Computed values

With r2SCAN meta-GGA, we obtain for La3Pd [Pnma, no. 62] a plasma energy of 1.99 eV, an rms band velocity at the Fermi level of 2.27 ×10⁵ m/s, a ρ_0 × λ of 30.2 ×10⁻¹⁶ Ω m², a minimum plasma frequency of 1.89 eV, a highest plasma frequency ω_p in any direction of 2.07 eV and a ρ × λ (best axis) of 28.5 ×10⁻¹⁶ Ω m².

Calculations on Y2Sc4Ni3C3 [C2/c, no. 15] with r2SCAN meta-GGA yield a plasma energy of 1.77 eV, an rms band velocity at the Fermi level of 3.39 ×10⁵ m/s, a ρ_0 × λ of 56.5 ×10⁻¹⁶ Ω m², a minimum plasma frequency of 1.19 eV, a highest plasma frequency ω_p in any direction of 2.03 eV and a ρ × λ (best axis) of 43.2 ×10⁻¹⁶ Ω m².

With r2SCAN meta-GGA, we obtain for Y3RhIrPtZn3 [P-6, no. 174] a plasma energy of 3.71 eV, an rms band velocity at the Fermi level of 4.17 ×10⁵ m/s, a ρ_0 × λ of 16.2 ×10⁻¹⁶ Ω m², a minimum plasma frequency of 3.54 eV, a highest plasma frequency ω_p in any direction of 4.03 eV and a ρ × λ (best axis) of 12.7 ×10⁻¹⁶ Ω m².

With r2SCAN meta-GGA, we obtain for CaAuZn2Si [I4mm, no. 107] a plasma energy of 5.79 eV, an rms band velocity at the Fermi level of 9.28 ×10⁵ m/s, a ρ_0 × λ of 14.0 ×10⁻¹⁶ Ω m², a minimum plasma frequency of 4.97 eV, a highest plasma frequency ω_p in any direction of 7.16 eV and a ρ × λ (best axis) of 10.4 ×10⁻¹⁶ Ω m².

Calculations on CuMnAm2O6 [P21/c, no. 14] with r²SCAN+U yield a plasma energy of 0.53 eV, an rms band velocity at the Fermi level of 0.92 ×10⁵ m/s, a ρ_0 × λ of 188 ×10⁻¹⁶ Ω m², a minimum plasma frequency of 0.36 eV, a highest plasma frequency ω_p in any direction of 0.76 eV and a ρ × λ (best axis) of 106 ×10⁻¹⁶ Ω m².

Calculations on Sc4Pd3Au2 [C2/m, no. 12] with r2SCAN meta-GGA yield a plasma energy of 3.69 eV, an rms band velocity at the Fermi level of 4.14 ×10⁵ m/s, a ρ_0 × λ of 16.1 ×10⁻¹⁶ Ω m², a minimum plasma frequency of 3.48 eV, a highest plasma frequency ω_p in any direction of 3.88 eV and a ρ × λ (best axis) of 14.6 ×10⁻¹⁶ Ω m².

Calculations on CaYGa [P63/mmc, no. 194] with r2SCAN meta-GGA yield a plasma energy of 1.45 eV, an rms band velocity at the Fermi level of 4.21 ×10⁵ m/s, a ρ_0 × λ of 103 ×10⁻¹⁶ Ω m², a minimum plasma frequency of 1.28 eV, a highest plasma frequency ω_p in any direction of 1.74 eV and a ρ × λ (best axis) of 72.8 ×10⁻¹⁶ Ω m².

Calculations on TiNi6Zn3 [P21/m, no. 11] with r2SCAN meta-GGA yield a plasma energy of 2.98 eV, an rms band velocity at the Fermi level of 3.04 ×10⁵ m/s, a ρ_0 × λ of 18.5 ×10⁻¹⁶ Ω m², a minimum plasma frequency of 2.17 eV, a highest plasma frequency ω_p in any direction of 3.37 eV and a ρ × λ (best axis) of 15.1 ×10⁻¹⁶ Ω m².

Calculations on CrRu3 [Pmm2, no. 25] with r2SCAN meta-GGA yield a plasma energy of 4.62 eV, an rms band velocity at the Fermi level of 3.48 ×10⁵ m/s, a ρ_0 × λ of 8.91 ×10⁻¹⁶ Ω m², a minimum plasma frequency of 3.62 eV, a highest plasma frequency ω_p in any direction of 5.15 eV and a ρ × λ (best axis) of 7.46 ×10⁻¹⁶ Ω m².

With r2SCAN meta-GGA, we obtain for CaLa3Fe [Pm-3m] a plasma energy of 2.23 eV, an rms band velocity at the Fermi level of 2.60 ×10⁵ m/s and a ρ_0 × λ of 29.3 ×10⁻¹⁶ Ω m².

Calculations on Y4GeAsS2 [P2/m] with r2SCAN meta-GGA yield a plasma energy of 3.87 eV, an rms band velocity at the Fermi level of 7.86 ×10⁵ m/s, a ρ_0 × λ of 25.9 ×10⁻¹⁶ Ω m², a minimum plasma frequency of 3.86 eV, a highest plasma frequency ω_p in any direction of 3.88 eV and a ρ × λ (best axis) of 25.5 ×10⁻¹⁶ Ω m².

With r2SCAN meta-GGA, we obtain for ZrTi2Ni3PdAs4 [Pm, no. 6] a plasma energy of 0.99 eV, an rms band velocity at the Fermi level of 2.03 ×10⁵ m/s, a ρ_0 × λ of 106 ×10⁻¹⁶ Ω m², a minimum plasma frequency of 0.79 eV, a highest plasma frequency ω_p in any direction of 1.16 eV and a ρ × λ (best axis) of 75.5 ×10⁻¹⁶ Ω m².